When hafnium silicon bismuth oxide glass (Hf0.73Si0.15Bi0.12O1.94) is calculated with DFT-r2SCAN (remark: a learned potential made the glass), the dielectric constant κ (static) is 17.687.
We ran DFT-r2SCAN on zinc indium tin silicon oxide glass (Zn0.55In0.16Sn0.15Si0.14O1.37) (remark: a learned potential made the glass) and found that its dielectric constant κ (static) is 12.621.
We ran DFT-r2SCAN on amorphous Si88Na12 oxide (remark: a learned potential made the glass) and found that its dielectric constant κ (static) is 4.508.
We ran DFT-r2SCAN on amorphous Si70C13H12N5 at 2.350 g/cm³ (remark: a learned potential made the glass) and found that its dielectric constant κ (static) is 16.000.
We ran DFT-r2SCAN on aluminum strontium oxide glass (Al0.63Sr0.37O1.315) (remark: a learned potential made the glass) and found that its dielectric constant κ (static) is 10.470.
When amorphous Hf54Al27Si19 oxide is calculated with DFT-r2SCAN (remark: a learned potential made the glass), the dielectric constant κ (static) is 11.980.
When amorphous Si50La31Zr19 oxynitride with 39% N is calculated with DFT-r2SCAN (remark: a learned potential made the glass), the dielectric constant κ (static) is 15.505.
When Nb-Ta-O glass (cation ratio Nb:Ta = 53:47) is calculated with DFT-r2SCAN (remark: a learned potential made the glass), the dielectric constant κ (static) is 21.845.